First-principles data

## Ag$_{2}$S$_{2}$SeSn [No. 36]
PET-OMAD-S (machine-learned potential) results
modulus of rigidity (Hill average): 12.75 GPa
modulus of elasticity (Hill average): 35.45 GPa
Hill-averaged Poisson ratio: 0.390
speed of sound (longitudinal, polycrystalline): 3.633 km s⁻¹
transverse wave speed c$_{T}$ in a polycrystalline solid: 1.543 km s⁻¹
Debye temperature (elastic): 178.4 K